DFT results

crystal  case  functional  calculated band gap [eV]
wurtzite-derived zinc silicon nitride  biaxially strained by +1.6% in the (010) plane  HSE06@PBE  4.7